Computed values

We ran r2SCAN+rVV10 on yttrium-doped ZrO2, monoclinic P21/c polymorph, 6.25% cation-site substitution, 1.56% of O sites vacant as compensation (clamped to the polar phase's (001) plane at 0% biaxial strain, in its own lowest orientation, one quasi-random Zr30Y2O63 cell) and found that its effective coordination number of yttrium is 6.8, its mean bond distance of Y to its bonded neighbours is 2.267 Å, its effective coordination number of zirconium is 6.6, its mean bond distance of Zr to its bonded neighbours is 2.137 Å, its effective coordination number of oxygen is 3.4 and its mean bond distance of O to its bonded neighbours is 2.142 Å.